First-principles data

crystal  space group  case  theory  remark  result
MnPd5As  P4/mmm  -1% biaxial strain in the (001) plane  v2-sregTM  not the ground state  computed energy band gap 0.00 eV
monoclinic Mg4Ag2Au4InPb  No. 10  -  LDA  doubtful: it includes the strain energy of another functional's geometry  ΔE_f -0.34 eV atom⁻¹